Calculated properties

[r²SCAN] Ag2InScO4 in P-3m1: E_form = -1.90 eV per atom